r2SCAN meta-GGA predicts that a neutral vacancy on the germanium sublattice in Ba4Ga3Ge (Pmm2) (32 atoms per supercell) has an average DOS within approximately ±0.4 eV of the Fermi level of 0.847 states/eV per atom.
HSE06 hybrid DFT predicts that niobium substituting for molybdenum (site 2 of 2) in V5Mo3 (P4/mmm) (substituted fraction x = 1/12) has an average DOS within approximately ±0.4 eV of the Fermi level of 0.930 states/eV per atom.
DFT-LDA predicts that iridium substituting for cobalt (site 3 of 3) in Mn3Co5Ni2 (P4/mmm) (with 20% iridium) (remark: not the ground state) has an average DOS within approximately ±0.4 eV of the Fermi level of 1.485 states/eV per atom and an electron spin polarization in an energy window around E_F of -5.86 %.
HSE12 gives Ba4Sb3 (I-43d) an average DOS within approximately ±0.4 eV of the Fermi level of 0.799 states/eV per atom.
vdW-DF-cx gives a neutral vacancy on the aluminum sublattice (site 4 of 4) in Sc3HfAl8 (Cm) (36 atoms per supercell) an average DOS within approximately ±0.4 eV of the Fermi level of 0.603 states/eV per atom.
r2SCAN meta-GGA predicts that a neutral vacancy on the titanium sublattice in Zr2TiAu (P4/mmm) (32 atoms per supercell) has an average DOS within approximately ±0.4 eV of the Fermi level of 0.903 states/eV per atom.
DFT-LDA gives the neutral nitrogen interstitial in VRh3 (P63/mmc) (24 atoms per supercell) an average DOS within approximately ±0.4 eV of the Fermi level of 0.776 states/eV per atom.
r2SCAN meta-GGA gives Ta2CrC3 (P-3m1) an average DOS within approximately ±0.4 eV of the Fermi level of 0.286 states/eV per atom, an electron spin polarization in an energy window around E_F of 10.91 % and a maximum spin magnetic moment on a single atom of 2.325 μ_B.
DFT (PBEsol) predicts that a neutral indium-on-magnesium antisite defect (next to 12 Mg) in Mg7In (C2/m) (32 atoms per supercell) has an average DOS within approximately ±0.4 eV of the Fermi level of 0.418 states/eV per atom.
r2SCAN meta-GGA gives iridium substituting for silicon (site 1 of 3) in β′-Mg9Si5 (substituted fraction x = 1/10) an average DOS within approximately ±0.4 eV of the Fermi level of 0.261 states/eV per atom.
r2SCAN meta-GGA predicts that HfNb3Rh12 (Im-3m) has an average DOS within approximately ±0.4 eV of the Fermi level of 0.629 states/eV per atom and an energy relative to the composition-weighted average of NbRh3 and HfRh3 in their Pm-3m forms of -9.772 meV atom⁻¹.
DFT (PBEsol) gives a neutral niobium-on-nickel antisite defect in Nb3Ni (Pm-3n) (32 atoms per supercell) an average DOS within approximately ±0.4 eV of the Fermi level of 1.078 states/eV per atom.